Computed values

r²SCAN run on TaRu2Al in P4/mmm, Mo_Ta, 1 in 8 (remark: doubtful: it includes the strain energy of another functional's geometry) finished: substitution energy = 1.59 eV
GGA-PBEsol run on corundum-type In2O3 in R-3c, Zr substituting for In, 1 in 12 finished: substitution energy = -4.29 eV
PET-OMAD-S+D3(BJ) (machine-learned potential) run on In3Ga3Se2Te4 in Cm, Sb_Te (site 2 of 4), 1 in 12 finished: substitution energy = 0.78 eV
MACE-MPA-0 (machine-learned potential) run on Ga2AlN3 in Cmc21, Pb substituting for Al, 1 in 4 finished: substitution energy = 5.72 eV
LDA run on GeSi3C4 in P3m1, As_C (site 1 of 4), 1 in 16 (remark: doubtful: it includes the strain energy of another functional's geometry) finished: substitution energy = 3.73 eV
MACE-MPA-0 (machine-learned potential) run on Sc8P3I3 in P-1, S_I (site 1 of 2), 1 in 6 finished: substitution energy = -2.95 eV
r²SCAN run on SnSi5Ge6 in C2, Ga_Sn, 1 in 4 (remark: doubtful) finished: substitution energy = -0.21 eV
GGA-PBE run on HfZrTiN3 in P3m1, vanadium on the Zr site, 1 in 4 (remark: doubtful: it includes the strain energy of another functional's geometry) finished: substitution energy = 1.68 eV
r²SCAN run on Sn2CGe in Cm, Al_Sn (next to 1 C), 1 in 18 finished: substitution energy = -0.92 eV
PET-OMat-S (machine-learned potential) run on copper in Fm-3m, Zn_Cu, 1 in 27 finished: substitution energy = -0.27 eV
PET-OMat-S (machine-learned potential) run on MoReS2Te2 in Imm2, Bi_Re, 1 in 4 finished: substitution energy = 2.65 eV
r²SCAN run on BN, C substituting for N in a sheet, 1 in 16 finished: substitution energy = 4.26 eV
PW91 run on cubic palladium diselenide, Au_Pd, 1 in 8 (remark: doubtful: it includes the strain energy of another functional's geometry) finished: substitution energy = 1.00 eV
r²SCAN run on SnGe3 in P3m1, P_Ge (next to 1 Ge and 3 Sn), 1 in 27 (remark: doubtful: it includes the strain energy of another functional's geometry) finished: substitution energy = 0.14 eV
PET-OMat-S (machine-learned potential) run on Si4Ge3C in P-43m, In_Si, 1 in 16 finished: substitution energy = 0.56 eV
GGA-PBE run on Al3In in I4/mmm, Sn_Al (site 2 of 2), 1 in 24 (remark: doubtful: it includes the strain energy of another functional's geometry) finished: substitution energy = 0.38 eV